DFT results

Compound, Space group, Method, Result, measured
wurtzite aluminum nitride, No. 186, rev-vdW-DF2, computed energy gap 4.15 eV, "band gap 5.9 eV (wurtzite, 300 K)"
Sr8V4O17, No. 44, PBE+U, net magnetic moment μ 0.07 Bohr magnetons per atom, -